Task: estimate the r²SCAN result for monoclinic AgAu2Sc2InO6(113) [C2/m, #12].
Answer: ionization energy 5.25 eV

Task: estimate the r²SCAN result for orthorhombic K3Nb3O6(BO3)2 [Pmc21, #26].
Answer: ΔH_f -2.75 eV/atom

Q: What does r²SCAN give for monoclinic Ca6As2Se3 [C2/m, #12]?
A: The magnetization M is 0.00 Bohr magnetons per atom.

Q: What does r²SCAN+U give for monoclinic CdVO3 [P21/c, #14]?
A: The ΔH_f is -2.01 eV/atom.

Task: estimate the r²SCAN result for tetragonal SrZnGaO [P4/nmm, #129].
Answer: volume per atom 17.8 Å³ per atom

Task: estimate the GGA-PBEsol result for orthorhombic Sr2NiBi [Pnma, #62] (remark: the magnetic order is undecided).
Answer: magnetization M 0.07 Bohr magnetons per atom

Task: estimate the r²SCAN result for hexagonal TiBeGe(20-23) [P63/mmc, #194].
Answer: surface energy 1.77 J/m^2

Task: estimate the r²SCAN result for monoclinic Cs2LiWAsSe3 [Cc, #9].
Answer: theoretical E_g 1.48 eV

Q: What does r²SCAN+rVV10 give for rhombohedral La3GaO6 [R-3, #148] (spin-paired calculation)?
A: The volume per atom is 15.6 Å³ per atom.

Task: estimate the r²SCAN result for rhombohedral magnesium aluminum oxide [R3m, #160].
Answer: magnetization M 0.00 Bohr magnetons per atom

Q: What does HSE give for orthorhombic BaSrZr2O6 [Pmn21, #31]?
A: The theoretical E_g is 5.08 eV.

Task: estimate the r²SCAN result for VNi4Cu2Pb [I-4m2].
Answer: crystal density 9.44 g/cm³, E_coh 4.29 eV/atom and electronic density of states at the Fermi level N(E_F) 0.599 per eV per atom

Task: estimate the HSEsol result for monoclinic Zn30PtTe24S5 [C2, #5].
Answer: volume per atom 26.1 Å³ per atom

Task: estimate the r²SCAN result for Cs2NaLuH6 [Fm-3m].
Answer: ΔH_f -0.40 eV/atom

Q: What does r²SCAN give for BeB2N2 [R-3m]?
A: The crystal density is 3.19 g/cm³ and the E_coh is 5.77 eV/atom.

Q: What does GGA-PBEsol give for orthorhombic rhodium metal [Amm2, #38]?
A: The ΔH_f is 0.08 eV/atom.

Task: estimate the DD-r²SCANH with spin-orbit coupling result for hexagonal Sr2MgAlB3O9 [P63/m, #176].
Answer: theoretical E_g 8.38 eV

Task: estimate the r²SCAN result for epsilon-bismuth(III) oxide [Pccn, #56].
Answer: r2SCAN high-frequency relative permittivity 5.13

Q: What does r²SCAN give for tetragonal V2W2IrPt3(001) [I-4m2, #119]?
A: The surface energy is 2.78 J/m^2.

Q: What does r²SCAN give for theta-aluminum oxide(100) (on: cation)?
A: The adsorption energy E_ads of H2O on a surface metal or metalloid cation is -0.69 eV, the adsorption energy E_ads of NH3 on a surface metal or metalloid cation is -0.84 eV and the H2O adsorption energy minus NH3 adsorption energy on a metal/metalloid cation is 0.14 eV.

Task: estimate the HSEsol result for triclinic PbAu8In7Se16 [P1, #1].
Answer: crystal density 7.06 g/cm³ and energy relative to competing phases 29 meV per atom

Q: What does r²SCAN+U give for triclinic Ca7Mn8Si17O48(011) [P1, #1] (remark: perhaps lowered by a distortion)?
A: The surface energy is 1.07 J/m^2.

Task: estimate the r²SCAN result for tetragonal SrSc5As5S [P4/mmm, #123].
Answer: γ (most stable face and termination) 0.51 J/m^2 and electron work function for the energetically most favorable surface orientation and termination 1.99 eV

Task: estimate the r²SCAN result for orthorhombic TiMoB2 [Amm2, #38].
Answer: ΔH_f -0.86 eV/atom